DFT results

boron-doped wurtzite Al₀.₆₇Sc₀.₃₃N (8.33% of cation sites), biaxially strained (-3%) (0001) film, single Al₂₈Sc₁₆B₄N₄₈ SQS, coherent polarization reversal through the layered hexagonal phase; r²SCAN+rVV10; V‡ per cation site: 20.62 Å^3; axial ratio c/a at the transition state: 1.526; calculated energy band gap (at the transition state): 2.22 eV
amorphous InGaZnO₄ with a low mass density of 5.24 g cm⁻³, O atom (bonded to 1 In, 1 Ga and 1 Zn; 3.29 Å from the defect) at an O vacancy holding two H (charge 0; as two H on metals; the missing O was bonded to 2 In and 1 Ga; nearest metals Ga at 1.8 Å, In at 2.3 Å, In at 2.4 Å, Ga at 3.2 Å and Ga at 3.4 Å); HSE06 on r²SCAN geometries (remark: such values missed their lab check; a learned potential made the glass); nuclear quadrupole coupling constant C_Q of ¹⁷O: 4.68 MHz
AlH₂(hfac)/Cu(111), hfac: hexafluoroacetylacetonate; RPBE//rev-vdW-DF2 (remark: the same calculation in rev-vdW-DF2 missed its lab check; a bond is so stretched that an adsorbate may be little more than its pieces); energy of adsorption (negative = exothermic): -0.37 eV; formation energy referenced to solid Al and gas-phase H₂O, CH₄, HF and H₂: 10.13 eV
H-terminated Si(100)-(2×1) (one H per dimer atom), surface Si atom (bonded to H and 2 Si, and to Br of the adsorbate; level with the adsorbate-free surface's top heavy atom; one of 2 alike) beside reacted Br2 (split into 2 × Br (on Si)), surface coverage 0.85 nm⁻²; PBEsol ΔSCF on r²SCAN+rVV10 geometries (remark: its lab check passed, but had no case like this; other products may be lower); BE(Si 2p3/2) relative to E_vac of the surface prior to adsorption (single-line experimental calibration): 104.83 eV; Si 2p3/2 BE shift from the substrate signal: 0.84 eV